Calculated properties

Pb₃C₂Ge (P3m1), boron on the carbon site (B(C)) (site 2 of 2), 12.5% B-doped by PBE → average DOS within approximately ±0.4 eV of the Fermi level 0.222 states/eV per atom
PbSnI₆ (R3), nanosheet, 1L nanosheet by rev-vdW-DF2 → E_vac − E_VBM 6.29 eV
PbZnO₂ (P4mm), nanosheet, 3-layer stack by rVV10 → energy of cleavage 0.61 J/m^2
Th4O4Se3S (I4mm) by r²SCAN → static relative permittivity 25.3
(0 0 1) Ni₃Al₄ surface (C2/m), 9.1 Å thick layer by vdW-DF-cx (remark: doubtful: it includes the strain energy of another functional's geometry) → surface formation energy 1.84 J/m^2
rutile TiO2 (P42/mnm), (001) surface, 11.7 Å film by r²SCAN → EA 3.70 eV; vs measured: TiO2 (rutile, P42/mnm): electron affinity = 3.9 eV (approximate)
(1 1 0) zinc-blende GaP surface, 3.8 Å thick layer by PBEsol → theoretical bandgap 1.77 eV; vs measured: bulk GaP (zincblende, F-43m): band gap = 2.27 eV (300 K, indirect)
ordered HgTe₀.₅S₀.₅ (P4̄m2) by PBEsol → ΔH_mix relative to HgTe (F4̄3m) and HgS (F4̄3m) 31.09 meV/atom
ordered Sn₀.₅Ge₀.₅O₂, nanosheet by HSE06 → theoretical bandgap 4.59 eV
Y₄In₃Cu (Im3̄m) by r²SCAN → crystal density 6.244 g/cm3, mean nearest-neighbour distance 3.207 Å, lattice parameter a 7.406 Å, mean interatomic distance between copper and its 8 nearest neighbouring atoms 3.207 Å, mean interatomic distance between indium and its 8 nearest neighbouring atoms 3.207 Å
(0 0 1) Y₂CdZrO₆ surface (P2₁/c), 5.8 Å thick layer by PBE → surface formation energy 0.99 J/m^2
Ge3SiO8 (C2) by r²SCAN → lattice parameter a 7.048 Å, lattice parameter b 7.043 Å, c-axis length 7.026 Å
NaLiTaNbO₆ (R3), neutral interstitial lithium (Liᵢ), 40 atoms per supercell by PBE (remark: doubtful) → net magnetic moment of the simulation cell (spin only) 0.304 μB, maximum spin magnetic moment on a single atom 0.033 μB
Hf₅Al₂C₃ (C2/m) by PBE → average DOS within approximately ±0.4 eV of the Fermi level 0.293 states/eV per atom
ZrTiSi₂O₈ (P4̄m2) by HSE06 (remark: doubtful: it includes the strain energy of another functional's geometry) → ΔH_mix relative to TiSiO₄ (F4̄3m) and ZrSiO₄ (F4̄3m) 5.038 meV/atom
(1 0 0) ZrGeTe surface (P4/nmm), 3.8 Å thick layer by PBE → E_vac − EF 4.41 eV
SrCaHfGeO₆ (F4̄3m) by PBEsol → theoretical bandgap 4.54 eV
(0 0 1) Ag₂Al₃ surface (C2/m), 10.0 Å thick layer by PBE → average DOS within approximately ±0.2 eV of the Fermi level 0.405 states/eV per atom
Hf₃TiCN₃ (P4mm) by PET-OMAD-S (machine-learned potential) → Hill shear modulus 164.7 GPa, Young's modulus (Voigt–Reuss–Hill average) 404.7 GPa, elastic modulus C11 465.3 GPa, elastic modulus C12 189.2 GPa, elastic modulus C13 98.50 GPa, elastic modulus C33 533.0 GPa
ThCu₂Si₂ (I4/mmm), neutral copper vacancy (V(Cu)), vs. pure elements, 25 atoms/cell by MACE-MPA-0 (machine-learned potential) → formation enthalpy 1.04 eV
TaNbV₄N₆ (Amm2) by r²SCAN → volume 9.3 A^3/atom
Cu3Au-type Pt₃Pb, cadmium on the lead site (Cd(Pb)), on 1 of 8 sublattice sites by PBEsol (remark: doubtful) → average DOS within approximately ±0.4 eV of the Fermi level 0.377 states/eV per atom
ordered LaIn₄.₅Ga₁.₅ (Cm) by PBEsol → volume 24.6 A^3/atom
Bi4P4Te3S3 (P2/m) by SevenNet-l3i5 (machine-learned potential) (remark: doubtful: it relaxed to a cell whose proportions differ from the given one's by over 8%) → bulk modulus K 18 GPa